Computed values

crystal	symmetry	method	remark	energy of mixing ΔE_mix (reference states: BaAs2F8 and SrAs2F8, both in space group C2/m) [meV/atom]
ordered Ba0.5Sr0.5As2F8	#12	SevenNet-l3i5+D3(BJ) (machine-learned potential)	doubtful: the cell and its end members may not have kept one structure	1.116